Calculated properties

| Crystal | Space group | System | Theory | Result |
|---|---|---|---|---|
| hexagonal K3Pd8Hg | P63/mmc, no. 194 | - | r²SCAN | incompressibility 80 GPa |
| orthorhombic antiperovskite Ca3SiO | Pnma, no. 62 | Ca-site Ag | the study of a defect (r²SCAN, against HSE06's band edges) | defect formation enthalpy at mid-gap E_F under the growth conditions most favourable to the defect 1.16 eV |